DFT results

At the r2SCAN with independent particles and G0W0's gap, where absorption reaches 1 per μm level, lithium pyrophosphate (Li4P2O7) (P-1, No. 2) (gap: G0W0, wavelength: 150, thickness: 500) (remark: 0.76 eV above the gap) shows a photon energy at α = 1 × 10⁴ cm⁻¹ of 10.37 eV.
According to r2SCAN+U with independent particles and HSE06's gap, where absorption reaches 1 per μm, YTi2O5 (Pmn21, No. 31) (gap: HSE06, wavelength: 589, thickness: 500) (remark: by direct transitions alone, 0.37 eV above the indirect gap) has a photon energy at α = 1 × 10⁴ cm⁻¹ of 2.01 eV.
At the r2SCAN+U with independent particles and r2SCAN+U's gap, where absorption reaches 1 per μm level, O'3-NaNiO2 (C2/m) (gap: own, wavelength: 589, thickness: 500) (remark: by direct transitions alone, 0.33 eV above the indirect gap) shows a photon energy at α = 1 × 10⁴ cm⁻¹ of 1.06 eV.
At the r2SCAN with independent particles and HSE06's gap, where absorption reaches 1 per μm level, lanthanum oxytelluride (La2O2Te) (I4/mmm, No. 139) (gap: HSE06, wavelength: 589, thickness: 500) (remark: by direct transitions alone, 0.29 eV above the indirect gap) shows a photon energy at α = 1 × 10⁴ cm⁻¹ of 3.06 eV.
According to r2SCAN with independent particles and HSE06's gap, where absorption reaches 1 per μm, lithium zinc phosphide (LiZnP) (F-43m, No. 216) (gap: HSE06, wavelength: 589, thickness: 500) (remark: by direct transitions alone, 0.73 eV above the indirect gap) has a photon energy at α = 1 × 10⁴ cm⁻¹ of 2.62 eV.
At the r2SCAN with independent particles and HSE06's gap, where absorption reaches 1 per μm level, xenotime YPO4 (I41/amd) (gap: HSE06, wavelength: 589, thickness: 500) (remark: by direct transitions alone, 0.21 eV above the indirect gap) shows a photon energy at α = 1 × 10⁴ cm⁻¹ of 8.03 eV.
According to r2SCAN+U with independent particles and HSE06's gap, where absorption reaches 1 per μm, Mg3FeO4 (C2/m) (gap: HSE06, wavelength: 589, thickness: 500) (remark: 1.53 eV above the gap) has a photon energy at α = 1 × 10⁴ cm⁻¹ of 4.42 eV.
At the r2SCAN with independent particles and HSE06's gap, where absorption reaches 1 per μm level, LaIn3S6 (P21/m, No. 11) (gap: HSE06, wavelength: 589, thickness: 500) (remark: by direct transitions alone, 0.18 eV above the indirect gap) shows a photon energy at α = 1 × 10⁴ cm⁻¹ of 2.10 eV.
According to r2SCAN with independent particles and HSE06's gap, where absorption reaches 1 per μm, KCuHfS3 (Cmcm) (gap: HSE06, wavelength: 589, thickness: 500) (remark: by direct transitions alone, 0.07 eV above the indirect gap) has a photon energy at α = 1 × 10⁴ cm⁻¹ of 1.71 eV.
According to r2SCAN+rVV10 with independent particles and G0W0's gap, where absorption reaches 1 per μm, CsSnSbTe3 (P21/m) (gap: G0W0, wavelength: 589, thickness: 500) (remark: by direct transitions alone, 0.07 eV above the indirect gap) has a photon energy at α = 1 × 10⁴ cm⁻¹ of 1.40 eV.